Simulation summary

| Crystal | Symmetry | Case | Functional | Remark | Result |
|---|---|---|---|---|---|
| Pb2Bi2S5 | - | sheet | r2SCAN+rVV10 | - | ionisation energy 6.33 eV |
| LaCoGeP | P4/nmm, no. 129 | - | r2SCAN meta-GGA | - | DOS within ~0.4 eV of E<sub>F</sub> 0.558 states/eV per atom |
| NbPd<sub>2</sub>Al | P6<sub>3</sub>/mmc, no. 194 | - | DFT-LDA | doubtful: it includes the strain energy of another functional's geometry | formation energy -0.50 eV per atom |
| TiNbMoRu<sub>4</sub>Ag | P4/mmm, no. 123 | 1 + 1 superlattice | rSCAN | - | calculated E<sub>gap</sub> 0.00 eV |
| CaSn2Se3 | P-3m1 | - | HSE06 hybrid DFT | - | lattice constant a 4.251 Å; c 10.47 Å; density 5.211 g/cm³; mean nearest-neighbour distance 2.999 Å; Se–neighbour distance averaged over the 6 closest atoms 3.012 Å |
| Ir<sub>3</sub>PtNi<sub>2</sub> | P3m1, no. 156 | - | GGA-PBEsol | - | DOS within ~0.4 eV of E<sub>F</sub> 1.471 states/eV per atom; spin polarization near the Fermi level -22.76 %; maximum spin magnetic moment on a single atom 0.702 μ_B |
| Ta<sub>2</sub>CSeTe | - | nanosheet, two layers, parallel, Te over C | rev-vdW-DF2 | doubtful | E<sub>vac</sub> − E<sub>F</sub> 5.18 eV |
| CoNiSi<sub>2</sub> | Pmm2, no. 25 | 1 + 1 superlattice | DFT-LDA | - | DOS within ~0.4 eV of E<sub>F</sub> 0.466 states/eV per atom; maximum spin magnetic moment on a single atom 0.001 μ_B |